First-principles data

Formula & Symmetry & Theory & Result \\
\hline
Cu$_2$TaGe & P4/mmm & DFT-r2SCAN & imaginary part of the interband dielectric function at 3 eV 18; imaginary part of the interband dielectric function at 5 eV 11 \\
HfTiInN & P-3m1 & DFT-r2SCAN & imaginary part of the interband dielectric function at 0.5 eV 38; imaginary part of the interband dielectric function at 0.75 eV 36; imaginary part of the interband dielectric function at 1 eV 27; imaginary part of the interband dielectric function at 1.25 eV 27; imaginary part of the interband dielectric function at 1.5 eV 26; imaginary part of the interband dielectric function at 2 eV 24 \\
Sc5HfAl4 & P4/mmm & DFT-r2SCAN & imaginary part of the interband dielectric function at 0.5 eV 40; imaginary part of the interband dielectric function at 0.75 eV 30; imaginary part of the interband dielectric function at 1 eV 23; imaginary part of the interband dielectric function at 1.25 eV 27; imaginary part of the interband dielectric function at 1.5 eV 29; imaginary part of the interband dielectric function at 2 eV 23 \\
Mg$_8$InBi$_6$ & R-3 & r2SCAN+rVV10 & imaginary part of the interband dielectric function at 3 eV 22; imaginary part of the interband dielectric function at 5 eV 6.8 \\